Computed values

HfS4Tl4 [I41/a, No. 88] by GGA-PBE => heat of formation -0.76 eV per atom
F5NNa3V [P1, No. 1] by r2SCAN+U => crystallographic density D_x 2.83 g/cm³, decomposition energy (negative if stable) 69 meV atom⁻¹
Cs2MgBrCl3 [Pnma] by r²SCAN => crystallographic density D_x 3.14 g/cm³, decomposition energy (negative if stable) 25 meV atom⁻¹, crystal binding energy relative to isolated atoms 3.37 eV per atom
AsCsPb [P63mc, No. 186] by HSE => calculated E_g 0.73 eV
Co16Mo6Si7 [Fm-3m, No. 225] by r²SCAN => heat of formation -0.23 eV per atom
B12CoV5 [P6/mmm, No. 191] by r²SCAN => magnetic moment per atom 0.10 Bohr magnetons per atom
As2PdRhSr [I-4m2, No. 119] by r²SCAN => mean atomic volume 19.7 Å^3/atom
Co2Pt2Rh [I4mm, No. 107] by r²SCAN => calculated E_g 0.00 eV
As2S6Se6 [R32, No. 155] by r2SCAN+rVV10 => calculated E_g 1.38 eV
F6FeNb [P-1, No. 2] by r²SCAN => heat of formation -2.92 eV per atom
B2FeMoNb [Cmmm, No. 65] by r²SCAN => shear modulus G 181 GPa, Young's modulus (Y) 445 GPa
AuInLa [Pnma, No. 62] by r²SCAN => shear modulus G 25 GPa, Young's modulus (Y) 68 GPa